Computed values

[PBEsol] HfZrC2 (space group P4/nmm), (100) surface plane, 9.8 Å film: surface energy = 3.70 J/m2
[PBEsol] SrCaSbI (space group P4/mmm), (110) surface plane, 9.9 Å film: surface energy = 0.28 J/m2
[EAM (force field)] Pd3Ni (space group C2/c), (001) surface plane, 8.8 Å film: surface energy = 1.52 J/m2
[MACE-MPA-0 (machine-learned potential)] CdHgTe2 (space group P3m1), (11-20) surface plane, 7.0 Å film: surface energy = 0.12 J/m2